cubic double perovskite Sr2GaSbO6 by rSCAN → CBM effective mass 0.22 m_e
moissanite-6H (silicon carbide), +2.4% biaxial strain in the (11-20) plane by r²SCAN+D4 → CBM effective mass 0.49 m_e; vs measured: unstrained SiC (6H, P63mc): electron mass = 0.69 m_e